Calculated properties

PBEsol on HSE06 geometries predicts that a N substitutional on O paired with interstitial F (N_O–Fᵢ) in monoclinic ZrO₂ (charge -1, spin 1/2, on the O site with 3 Zr at a mean 2.09 Å, about C1 symmetry, nucleus: O with 4 Zr at 2.13 to 2.33 Å, 2.67 Å from the atom with the most spin) (remark: this charge is never the stable one) has an isotropic ¹⁷O hyperfine coupling a of -12.0 MHz, an axial ¹⁷O hyperfine coupling b (A∥ = a + 2b) of -4.40 MHz, a quadrupole coupling eQVzz/h of ¹⁷O of -0.96 MHz and a net spin on the atom (in its Voronoi cell) of 0.027 electrons.
DFT (r2SCAN) gives polar orthorhombic (Pca21) Hf₀.₅Zr₀.₅O₂ with Y on 6.25% of the cation sites and Ta on 6.25% of the cation sites (clamped to the polar phase's (001) plane at 0% biaxial strain, in its own lowest orientation, one quasi-random Hf14Zr14Y2Ta2O64 cell) (remark: not checked against measurements) a shortest edge of the pseudocubic cell of 5.061 Å, a middle edge of the pseudocubic cell of 5.089 Å and a longest edge of the pseudocubic cell of 5.273 Å.
DFT (r2SCAN) gives an O atom (bonded to 3 Zn at 1.90 to 1.94 Å) in amorphous In-Zn mixed oxide with a molar In-to-Zn ratio of 1:3 (defect-free, quenched sample 5) (remark: such values missed their lab check; a learned potential made the glass) a quadrupole coupling C_Q of ¹⁷O of 3.50 MHz and a field-gradient asymmetry η of 0.40.
r²SCAN+rVV10 predicts that the reaction O-AlMe2* + H2 → O-AlHMe* + CH4 (co-reactant's ligand exchange; following O-H* + AlMe3 → O-AlMe2* + CH4; the grafted Al is bonded to one O and one OH of the surface) on hydroxylated α-cristobalite SiO₂(101) (single silanols, 4.9 OH/nm²) (1.63 nm² cell) (remark: not checked against measurements) has an adsorption energy before reaction (negative if bound) of -0.06 eV, a reaction energy (from the separated reactants to the separated products) of -0.16 eV, a reaction energy (from the separated reactants to the separated products, at the best site found) of -0.31 eV and a reaction energy (from the separated reactants to the adsorbed products, before desorption) of 0.34 eV.
G0W0@ωB97X-D3(BJ)//ωB97X-D3(BJ) gives gaseous InCl2(OCH2CF3) (name: dichloro(2,2,2-trifluoroethoxo)indium) a binding energy of occupied level 1 (counted from the highest, with levels of like energy grouped) of 11.2 eV.
DFT (r2SCAN) predicts that C on O's site with added H near the interface of amorphous HfO2 on amorphous InGaZn4O7 (6.2 Å into the amorphous InGaZn4O7 from interface 1) (remark: one site in one model; includes a wider rearrangement of the stack; an unsure charge correction; not checked against measurements) has a passivation reaction energy (negative if exothermic) exchanging atoms with H2 molecules (Fermi level at mid-gap of amorphous InGaZn4O7) of -1.22 eV.
RPBE on rescaled r²SCAN geometries gives a free-standing 1.95 nm thick (100) film of OsAl (space group Pm-3m) (13 atomic layers, both faces Al-terminated, 300 K, current along [011]) (remark: not checked against measurements) a ballistic conductance per width (Fermi level shifted by -0.2 eV) of 28.7 G₀/nm, a ballistic conductance per width (Fermi level shifted by -0.1 eV) of 28.1 G₀/nm, a ballistic conductance per width (Fermi level shifted by +0.1 eV) of 24.4 G₀/nm and a ballistic conductance per width (Fermi level shifted by +0.2 eV) of 21.3 G₀/nm.
DFT (r2SCAN) gives a Sc substitutional on Al paired with interstitial H (Sc_Al–Hᵢ) in w-AlN (net spin 0 μB at charge +1 and 1 μB at charge 0, in a metastable form at charge 0) (remark: one charge is never the lowest (negative U)) a mass-weighted displacement ΔQ between the charge states (+1/0) of 1.74 amu^½ Å and a largest displacement of an atom between the charge states (+1/0) of 0.19 Å.
hybrid DFT (HSE06) predicts that interstitial H near the interface of HfO2 on Si(001) (7.9 Å into the Si from interface 2, the lower (001) face of Si against HfO2, bonded to 2 Si at charge +1, bonded to 1 Si at charge -1) (remark: one site in one model; a metastable level; this method missed its lab check) has a transition level above valence band of Si (+1/0) of 0.86 eV, a transition level below conduction band of Si (+1/0) of 0.27 eV, a transition level above valence band of amorphous HfO2 (+1/0) of 3.63 eV and a transition level below conduction band of amorphous HfO2 (+1/0) of 1.92 eV.
r²SCAN+rVV10 predicts that the etch step (*Ge)(*GeF)(*Si)SiF + F2(g) → (*GeF)(*Si)SiF2 + *GeF (F2 breaking the Si-Ge back bond) on Si0.5Ge0.5(100)-(2×1), with one F on each dimer atom (at the Si that starts bonded to F at 1.59, Si at 2.35, Ge at 2.39 and Ge at 2.47 Å, whose 2.39 Å bond breaks, 1.22 nm² cell) (remark: one random arrangement of the alloy) has a length of the new Si-F bond in the product of 1.58 Å and a length of the new Ge-F bond in the product of 1.81 Å.
hybrid DFT (HSE06) gives Si on As's site next to a vacancy of As in zinc-blende GaAs (space group F-43m) (charge +1, spin 1/2, about Cs symmetry, nucleus: Ga with 4 As at 2.45 to 2.48 Å, 4.03 Å from the atom with the most spin) (remark: this charge is never the stable one; the isotropic part lacks core polarization) a principal ⁶⁹Ga hyperfine value (smallest in size) of 57.5 MHz, a principal ⁶⁹Ga hyperfine value (middle in size) of 58.8 MHz and a principal ⁶⁹Ga hyperfine value (largest in size) of 71.3 MHz.
ωB97M-V/SMD//B3LYP-D4 gives the aqueous cleavage of the Si-Ge bond of Si(GeH3)3-GeH3 (a cluster model of SiGe) by acid hydrolysis with H3O⁺ (3 further explicit waters, etchant at 1 mol/L, direct path with no adduct) (remark: this method missed its lab check; the change with temperature is unreliable; probably too high, as the hydronium must stay beside the bond; ωB97M-V's barriers for Ge and SiGe are far above those from measured etch rates) a Gibbs energy barrier at 80 °C (largest rise from the reactants or any minimum reached first) of 200.3 kJ/mol, a log10 of the Eyring rate per bond in s⁻¹ (80 °C, 1 mol/L of etchant) of -16.8, a Gibbs energy barrier at 160 °C (largest rise from the reactants or any minimum reached first) of 216.5 kJ/mol and a log10 of the Eyring rate per bond in s⁻¹ (160 °C, 1 mol/L of etchant) of -13.2.
DFT (PBEsol) predicts that the band of the N-H stretch of hydrogen-bonded NH bonded to two Si (the higher in wavenumber of 2 such; one mode per cell) at the reacting site after the step N-H* + SiCl4 → N-SiCl3* + HCl on NH₂/NH-terminated β-Si₃N₄(0001) (6.0 NH₂ nm⁻², 6.0 NH nm⁻²) (1.5 nm² cell) (remark: the product may have lower forms) has a mean length of the stretching bonds of 1.048 Å.
hybrid DFT (HSE06) gives a Ca substitutional on Hf paired with a N substitutional on O (CaHf–NO) in m-HfO₂ (charge 0, spin 1/2, on the O site with 3 Hf at a mean 2.08 Å, about C1 symmetry, nucleus: O with 1 N at 1.37 Å, 2 Hf at 2.15 to 2.16 Å and 1 Ca at 2.37 Å, 1.37 Å from the atom with the most spin) a principal ¹⁷O hyperfine value (smallest in size) of 12.3 MHz, a principal ¹⁷O hyperfine value (middle in size) of 15.0 MHz, a principal ¹⁷O hyperfine value (largest in size) of -81.9 MHz and a core-polarization part of the isotropic ¹⁷O hyperfine coupling of 25.3 MHz.
r²SCAN+rVV10 gives the reaction Si-CH3 + HBr → Si-Br + CH4 of one molecule with one Si-CH3 bond in organosilicate glass (SiCOH) with CH3/Si = 1 (Si₂₂C₂₂O₃₃H₆₆ model) (at one 1.85 Å bond picked for a low product, with the attacked Si bonded to 2 O and 2 C, and the leaving C to 3 H and 1 Si at angles of 111°, 111° and 112° to the bond, in the product) (remark: the glass is a bond-switching model) a Bader charge of the attacked Si of 3.01 e and a Bader charge of the molecule's Br of -0.72 e.
LAK ΔSCF on r²SCAN geometries gives a Si atom (bonded to 2 O at 1.62 to 1.63 Å and 2 Pt at 2.29 to 2.33 Å; 2.1 Å into the amorphous SiO2 from the electrode's outer plane) in a stack of amorphous SiO₂ MIM capacitor with Pt(111) electrodes (remark: atoms' shifts narrowly missed their lab check; one small model of the interface; the stack has a lower, rebuilt form; the oxide's binding energies are probably too high) a core-level Si 2p binding energy (from the Fermi level, calibrated to one measured line) of 101.09 eV.
HSE06 ΔSCF predicts that a Zn atom (bonded to 4 O at 1.90 to 2.09 Å; 3.2 Å from the defect's centre; 1.8 Å into the amorphous InGaZnO4 from the interface) at an O vacancy with added F (charge +1; 4.0 Å into the amorphous InGaZnO4 from the interface) in a stack of amorphous SiO2 on amorphous InGaZnO4 (model 2) (remark: atoms' shifts narrowly missed their lab check; one small model of the interface; includes a wider rearrangement of the stack; atoms move off their sites) has a core-level Zn 2p binding-energy shift (relative to the mean line inside the amorphous InGaZnO4 without the defect) of 0.48 eV.
optB88-vdW//rev-vdW-DF2 gives the reaction Co(iPr-dad)2(g) + SiH4(g) → CoSi(s) + iPr-dad(g) + CH3CH(CH3)NCCHNC(CH3)CH3(g) + 3 H2(g) (iPr-dad: 1,4-diisopropyl-1,4-diazabutadiene) (remark: this method missed its lab check, putting depositions too far uphill) an electronic reaction energy of 1.12 eV, a reaction free energy with each gas at 1 bar (200 °C) of -1.37 eV, a reaction free energy with each gas at 1 bar (300 °C) of -1.82 eV and a reaction free energy with each gas at 1 bar (400 °C) of -2.27 eV.
r²SCAN+rVV10 on rescaled PBEsol geometries gives the W impurity on the (0001) surface of Ru (space group P6₃/mmc) (unreconstructed, with the B step (close-packed, with a triangular microfacet), on the vicinal (01-19) surface with terraces 10.5 Å wide on average, between A and B steps in turn, one W per 8.1 Å of step, with W in place of a step-edge Ru atom) a magnetic moment of W of 0.0 μB.
HSE06 on r²SCAN geometries gives an O atom (bonded to 3 In and 1 Zn at 1.98 to 2.23 Å) in amorphous In-Zn oxide (In:Zn = 5:1) (defect-free, quenched sample 4) (remark: such values missed their lab check; a learned potential made the glass) a quadrupole coupling C_Q of ¹⁷O of -2.31 MHz.
hybrid DFT (HSE06) predicts that V_C near the polar-face nitrided SiO₂–4H-SiC interface (1.3 Å into the 4H-SiC from interface 1, the Si face, (0001), of 4H-SiC against nitrided SiO2, at a site bonded to 4 Si) (remark: one site in one model) has a net spin moment (charge state 0) of 0.00 μB and a shortest distance across the vacancy, Si-Si (charge state 0) of 2.51 Å.
RPBE ΔSCF on r²SCAN+rVV10 geometries gives an N atom (in C12H29N3Ta; bonded to C and Ta, and to Ti of the surface) of the adsorbed product of the step Ta(NtBu)(NEt2)3 → Ta(NtBu)(NEt2)2* + NEt2* on bare TiN(100) (coverage 0.86 per nm²) (remark: not checked against measurements; the product may have lower forms; the hole is probably overscreened in this small cell) a core-level N 1s binding-energy shift (relative to N bonded to C and Ta in gaseous Ta(NtBu)(NEt2)3, after adding the adsorbate-free surface's work function) of -1.41 eV.
CCSD(T)//ωB97X-D3(BJ) predicts that the ionizing electron–PtCl₂(CO)₂ collision in the gas phase that yields the PtCl₂(CO) cation, a neutral CO fragment and 2 free electrons (remark: not checked against measurements) has a thermochemical threshold energy at 0 K of 11.65 eV.
r²SCAN ΔSCF on r²SCAN+rVV10 geometries gives an N atom (bonded to 2 H and C, and to Cu of the surface) of intact adsorbed aniline on pristine Cu₂O(111) (coverage 0.81 per nm²) (remark: not checked against measurements; another termination may be more stable; the surface is metastable, as it has a lower form; includes a rearrangement of the slab) a core-level N 1s binding-energy shift (relative to N bonded to 2 H and C in gaseous aniline) of 0.87 eV, an initial-state part of the N 1s shift (relative to N bonded to 2 H and C in gaseous aniline) of 2.72 eV and a final-state (screening) part of the N 1s shift (relative to N bonded to 2 H and C in gaseous aniline) of -1.85 eV.